First-principles data

compound & system & method & remark & result \\
\hline
thermal ALD of CoSi2 on Si-terminated CoSi2(111) from Co(CO)3(NO), then SiH4, then H2 & doses: 10 Pa for 2 s then 100 Pa for 10 s then 100 Pa for 10 s, with 5 s purges & a mean-field microkinetic model on r2SCAN+rVV10//rev-vdW-DF2 (worse than guessing on published processes) & this model missed its lab check; the model has no sink for the precursor's carbon, so any that stays limits growth; no growth of CoSi2, with solid Si3N4 favoured; that may be false, as this functional puts deposition too far uphill; not yet steady & net Co gain per ALD cycle at a substrate temperature of 300 °C 0.060 atoms/nm²; net Si gain per ALD cycle at a substrate temperature of 300 °C 0.12 atoms/nm² \\
thermal ALD of CoSi on Co/Si-terminated CoSi(100) from Co(CH2CHCH2)(CO)3, then Si2Cl6, then H2 & doses: 10 Pa for 2 s then 100 Pa for 10 s then 100 Pa for 10 s, with 5 s purges & a mean-field microkinetic model on RPBE//rev-vdW-DF2 (worse than guessing on published processes) & this model missed its lab check; growth from the precursor alone may be false; the model has no sink for the precursor's carbon, so any that stays limits growth; no growth of CoSi, with solid C favoured; that may be false, as this functional puts deposition too far uphill; not yet steady & net Co gain per ALD cycle at a substrate temperature of 100 °C 0.0064 atoms/nm²; net Si gain per ALD cycle at a substrate temperature of 100 °C 0.013 atoms/nm² \\
thermal ALD cycle Co(CO)3(NO) / purge / H2 / purge for Co on Co(0001) & doses: 10 Pa for 2 s then 100 Pa for 10 s, with 5 s purges & a mean-field microkinetic model on RPBE//rev-vdW-DF2 (worse than guessing on published processes) & this model missed its lab check; the model has no sink for the precursor's carbon, so any that stays limits growth; no growth of Co; that may be false, as this functional puts deposition too far uphill & net Co gain per ALD cycle at a substrate temperature of 100 °C 0.00 atoms/nm²; net Co gain per ALD cycle at a substrate temperature of 200 °C 0.091 atoms/nm² \\